DFT results

With DFT (PBEsol), we obtain for AcGaF6 (No. 166) (at 12 gigapascals) a cell volume per atom of 12 Å3/atom.